## Sn3Ge3C2 in R3m
DFT (LDA) results
remark: doubtful: the cell and its end members may not have kept one structure
mixing enthalpy with respect to P-43m Sn3C5 and P-43m Sn3Ge5: 195.8 meV/atom